According to PET-OMat-S (machine-learned potential), monoclinic RuRhCoNi (Pm) (m/n superlattice, m = 1, n = 1) has a G_VRH of 104.9 GPa, a Young's modulus (Voigt–Reuss–Hill average) of 271.6 GPa, a ν_VRH of 0.294, a longitudinal sound speed in the polycrystalline material of 5.832 km/s, a shear sound speed (polycrystalline) of 3.148 km/s and a Debye temperature from elastic constants of 449.5 K.
At the DFT-LDA level, monoclinic Co2Pd2GeSi3 (Pm) shows a V/N of 13 Å3/atom.
At the DFT-LDA level, an atomically thin sheet of WSSe (bilayer, parallel stacking, S over Se) (remark: doubtful) shows an EA of 3.5 eV.
According to GGA-PBE, orthorhombic ordered PtGe0.5Si0.5 (Pmc2_1) has a heat of formation of -0.6 eV atom⁻¹.